We ran r²SCAN on ordered Ba<sub>0.25</sub>Ca<sub>0.75</sub>Se (No. 123) (6 GPa) and found that its low-frequency dielectric constant is 11.8.
When ordered Ca<sub>0.5</sub>Sr<sub>1.5</sub>Zn (No. 99) is calculated with HISS, the computed band gap is 0.00 eV.
We ran PET-OMat-S (machine-learned potential) on Na2InGaTe4 (I-42m) and found that its B<sub>0</sub> is 23 GPa.
We ran PET-OMat-S (machine-learned potential) on MgNiP (I4/mmm) and found that its volume per atom is 14.2 Å^3/atom.
We ran r²SCAN+rVV10 on titanium(IV) oxide (TiO<sub>2</sub>) (No. 33) (at the lattice parameters of GeO<sub>2</sub>) and found that its computed min. direct gap is 4.462 eV. When unstrained TiO2 (anatase, I41/amd) is measured, the smallest direct gap is 3.5 eV.
We ran HISS on Ti2Se3 (R-3c) (+1% biaxial strain in the (0001) plane) (remark: doubtful) and found that its computed band gap is 1.54 eV.
When TaCu<sub>5</sub>Al<sub>4</sub> (No. 123) (at the lattice parameters of TaRu<sub>5</sub>Al<sub>4</sub>) is calculated with r²SCAN, the average DOS within approximately ±0.2 eV of the Fermi level is 0.257 states/eV per atom.
We ran v2-sregTM on ScCo<sub>2</sub>Hf (No. 225) and found that its average DOS within approximately ±0.2 eV of the Fermi level is 0.396 states/eV per atom, its ⟨v<sub>F</sub>⟩ is 5.680 10⁵ m/s, its spin polarization P close to the Fermi level is 60.47 % and its highest spin magnetic moment among all atomic sites is 0.924 μB.